Computed values

[r2SCAN] ScNi (Pm-3m), crystal structure from r2SCAN: specific Sharvin conductance, (001) plane = 0.925 ×10¹⁵ S/m², specific Sharvin conductance, (110) plane = 1.05 ×10¹⁵ S/m², specific Sharvin conductance, (111) plane = 1.11 ×10¹⁵ S/m²
[r2SCAN] BiReO4 (Cmcm), r²SCAN geometry, a < c < b setting: specific Sharvin conductance, (001) plane = 0.305 ×10¹⁵ S/m², specific Sharvin conductance, (100) plane = 0.381 ×10¹⁵ S/m², specific Sharvin conductance, (010) plane = 0.0424 ×10¹⁵ S/m², specific Sharvin conductance, (110) plane = 0.373 ×10¹⁵ S/m², specific Sharvin conductance, (101) plane = 0.447 ×10¹⁵ S/m², specific Sharvin conductance, (011) plane = 0.286 ×10¹⁵ S/m²